Calculated properties

## α-cristobalite SiO$_2$(101) with 4.9 Q³ silanols/nm², C atom (in C8H12Ir; bonded to H, 2 C and Ir; one of 4 alike) of the adsorbed product of the step O-H* + Ir(EtCp)(cod) → O-Ir(cod)* + EtCpH (cod = 1,5-cyclooctadiene), areal coverage of 0.61 per square nanometer
r2SCAN on r2SCAN+rVV10 geometries results
remark: the product may have lower forms
ground-state partial charge on C from Bader analysis: -0.08 e
Bader charge on core-ionised C, counting the hole's positive charge: -1.10 e
adsorbate's uptake of Bader electrons in response to core ionisation (overstates the charge transfer): 0.14
initial-state C 1s CLS range over like atoms (max − min): 0.09 eV

## clean (010) face of orthorhombic NiSi (Pnma, shortest axis b), C atom (in C2H5Zn; bonded to 2 H, C and Zn, and to Ni of the surface) of reacted ZnEt2 (split into C2H5Zn (on Ni and Si) and C2H5 (on Si)), areal coverage of 0.44 per square nanometer
r2SCAN on r2SCAN+rVV10 geometries results
remark: the thin slab distorts; the surface is metastable, as it has a lower form; other products may be lower
ground-state partial charge on C from Bader analysis: -0.30 e
Bader charge on core-ionised C, counting the hole's positive charge: -1.15 e
adsorbate's uptake of Bader electrons in response to core ionisation (overstates the charge transfer): 0.62

## clean TiN(100) surface, C atom (in C2H6N; bonded to 3 H and N; one of 2 alike) of the adsorbed product of the step SiMe3(NMe2) → SiMe3* + NMe2*, areal coverage of 0.86 per square nanometer
r2SCAN on r2SCAN+rVV10 geometries results
remark: the product may have lower forms; the hole is probably overscreened in this small cell
Bader charge on core-ionised C, counting the hole's positive charge: -0.74 e
adsorbate's uptake of Bader electrons in response to core ionisation (overstates the charge transfer): 0.55

## H/Si$_{0.5}$Ge$_{0.5}$(100)-(2×1) with two H per dimer, one on each atom, C atom (in C4H9O; bonded to 2 H, O and C) of reacted butanal (turned into C4H9O (with H from the slab, on Si)), areal coverage of 0.82 per square nanometer
r2SCAN on r2SCAN+rVV10 geometries results
remark: one random arrangement of the alloy; other products may be lower
ground-state partial charge on C from Bader analysis: 0.55 e
Bader charge on core-ionised C, counting the hole's positive charge: -0.58 e
adsorbate's uptake of Bader electrons in response to core ionisation (overstates the charge transfer): 0.17

## Ru(0001), with a quarter layer of O in hcp hollows (2×2), C atom (in C2H6ClSi; bonded to 3 H and Si; one of 2 alike) of reacted SiMe2Cl2 (split into C2H6ClSi (on O and Ru) and Cl (on Ru)), coverage 0.99 per nm²
r2SCAN on r2SCAN+rVV10 geometries results
remark: other products may be lower
ground-state partial charge on C from Bader analysis: -0.77 e

## bare β-Si3N4(0001), C atom (bonded to O, and to N and Si of the surface) of intact adsorbed CO, coverage 0.67 per nm²
r2SCAN on r2SCAN+rVV10 geometries results
remark: the surface is metastable, as it has a lower form; less sure, as electrons probably drifted into a level that the hole pulls down
Bader charge on core-ionised C, counting the hole's positive charge: -0.02 e
adsorbate's uptake of Bader electrons in response to core ionisation (overstates the charge transfer): 1.41

## bare AlN(10-10), C atom (bonded to H and 2 C; C-C 1.39 Å) of intact adsorbed pyridine, coverage 1.08 per nm²
r2SCAN on r2SCAN+rVV10 geometries results
ground-state partial charge on C from Bader analysis: -0.14 e

## α-Al$_2$O$_3$ (0001) (hydroxylated, bridging OH: 15.3 nm⁻²), C atom (in C4H12NSi; bonded to 3 H and N; one of 2 alike) of the adsorbed product of the step O-H* + SiMe2(NMe2)2 → O-SiMe2(NMe2)* + HNMe2, areal coverage of 0.73 per square nanometer
r2SCAN on r2SCAN+rVV10 geometries results
remark: the product may have lower forms
ground-state partial charge on C from Bader analysis: 0.35 e
Bader charge on core-ionised C, counting the hole's positive charge: -0.76 e
adsorbate's uptake of Bader electrons in response to core ionisation (overstates the charge transfer): 0.09
initial-state C 1s CLS range over like atoms (max − min): 0.09 eV

## pristine C54 TiSi$_2$(001), C atom (bonded to H, 2 C and Co, and to Ti of the surface; C-C 1.43 Å, C-Co 2.16 Å, C-surface Ti 2.33 Å) of intact adsorbed CoCp2, areal coverage of 0.64 per square nanometer
r2SCAN on r2SCAN+rVV10 geometries results
remark: the thin slab distorts; the surface is metastable, as it has a lower form; partly dissociated, with a bond stretched by over 18%
ground-state partial charge on C from Bader analysis: -0.22 e
Bader charge on core-ionised C, counting the hole's positive charge: -1.27 e
adsorbate's uptake of Bader electrons in response to core ionisation (overstates the charge transfer): 0.75

## bare monoclinic HfO2(-111), C atom (in C4F5; bonded to 2 F and C) of reacted hexafluorobutadiene (split into C4F5 (on Hf and O) and F (on Hf)), coverage 0.76 per nm²
r2SCAN on r2SCAN+rVV10 geometries results
remark: other products may be lower; less sure, as electrons probably drifted into a level that the hole pulls down
Bader charge on core-ionised C, counting the hole's positive charge: 0.28 e
adsorbate's uptake of Bader electrons in response to core ionisation (overstates the charge transfer): 0.20

## hydrogen-passivated Si(100)-2×1 surface with a single H on every dimer atom, C atom (in C4H12NSi; bonded to 2 H, N and C; one of 2 alike) of the adsorbed product of the step Si-H* + SiH2(NEt2)2 → Si-SiH2(NEt2)* + HNEt2, areal coverage of 0.85 per square nanometer
r2SCAN on r2SCAN+rVV10 geometries results
remark: the product may have lower forms
ground-state partial charge on C from Bader analysis: 0.45 e
Bader charge on core-ionised C, counting the hole's positive charge: -0.73 e
adsorbate's uptake of Bader electrons in response to core ionisation (overstates the charge transfer): 0.34

## clean Mo(110), C atom (bonded to 3 H and C) of intact adsorbed MeCHO, areal coverage of 0.89 per square nanometer
r2SCAN on r2SCAN+rVV10 geometries results
ground-state partial charge on C from Bader analysis: 0.05 e
Bader charge on core-ionised C, counting the hole's positive charge: -1.11 e
adsorbate's uptake of Bader electrons in response to core ionisation (overstates the charge transfer): 0.47

## clean RuAl(110) surface, C atom (in CF; bonded to F, and to Ru of the surface) of reacted CF3 (split into CF (on Ru) and 2 × F (on Al and Ru)), areal coverage of 1.00 per square nanometer
r2SCAN on r2SCAN+rVV10 geometries results
remark: other products may be lower
ground-state partial charge on C from Bader analysis: 0.45 e
Bader charge on core-ionised C, counting the hole's positive charge: -0.08 e
adsorbate's uptake of Bader electrons in response to core ionisation (overstates the charge transfer): 1.22

## 4H-SiC, H$_\text{i}$-V$_\text{Si}$, 4H polytype, charge -3, on the Si site with 4 C at 1.88 to 1.89 Å, atom: C with 1 H at 1.10 Å and 3 Si at 1.85 to 1.87 Å, 1.1 Å from the defect
r2SCAN results
ground-state q$_{Bader}$(C): -2.23 e
Bader charge difference Δq of C (defective minus pristine crystal): 0.50 e

## clean W(110), C atom (in C10H9ClHf; bonded to H, 2 C and Hf; one of 7 alike) of reacted HfCp2Cl2 (split into C10H9ClHf (on W), H (on W) and Cl (on W)), areal coverage of 0.88 per square nanometer
r2SCAN on r2SCAN+rVV10 geometries results
remark: other products may be lower
ground-state partial charge on C from Bader analysis: -0.15 e
initial-state C 1s CLS range over like atoms (max − min): 0.33 eV

## clean NiAl(110) surface, C atom (bonded to 3 H and C; one of 2 alike) of intact adsorbed acetone, areal coverage of 1.08 per square nanometer
r2SCAN on r2SCAN+rVV10 geometries results
ground-state partial charge on C from Bader analysis: 0.01 e
Bader charge on core-ionised C, counting the hole's positive charge: -1.11 e
adsorbate's uptake of Bader electrons in response to core ionisation (overstates the charge transfer): 0.50